First-principles data

At the DFT-r2SCAN level, rhombohedral Li2Mg(CO3)2 (R-3, no. 148) shows a formation energy of -2.1 eV per atom.

According to DFT-r2SCAN, Ti3Mn (Pm-3n) has a magnetization M of 0.2 μ_B/atom.

At the DFT-r2SCAN level, a (110)-oriented surface of tetragonal Fe3Ge (I4/mmm, no. 139) shows a surface energy γ of 1.9 J/m2.

At the r2SCAN+U level, orthorhombic LiFe2O3 (Pnna, no. 52) shows a maximum local moment m_max of 3.71 Bohr magnetons, a magnetization of 0.00 T and a lowest energy among non-FM spin configurations, referenced to FM of -172 meV per magnetic atom.

At the r2SCAN+rVV10 level, trigonal ordered AlGe0.5Si0.5Te3 (P-31m, no. 162) shows a volume per atom of 28 Å³/atom.

At the r2SCAN+U+rVV10 level, monoclinic V2MoO7 (P21, no. 4) shows a volume per atom of 10 Å³/atom.

At the r2SCAN+U level, hexagonal MnIn2GaO6 (P-6m2, no. 187) shows a mass density of 6.47 g/cc and an energy above the convex hull of competing phases of 7 meV per atom.

At the DFT-HSE06 level, aluminium phosphate-34 (R-3, no. 148) shows a computed minimum direct energy gap of 7.51 eV.